DFT results

According to a collision-limit estimate on CCSD(T)//PBE0-D3(BJ), the gas-phase reaction ReBr6 → ReBr5 + Br (remark: not checked against measurements; spin-orbit coupling is treated only roughly; the program warned about an electronic state) has a log10 k∞ (s⁻¹), upper bound, 200 °C of 11.9 and a log10 k∞ (s⁻¹), upper bound, 300 °C of 12.8.
According to a collision-limit estimate on r2SCAN-D4//PBE0-D3(BJ), the gas-phase reaction HfCp(OMe)3 → HfCp(OMe)2 + OMe (remark: not checked against measurements) has a log10 k∞ (s⁻¹), upper bound, 200 °C of -29.7, a log10 k∞ (s⁻¹), upper bound, 300 °C of -21.2 and a log10 k∞ (s⁻¹), upper bound, 400 °C of -15.1.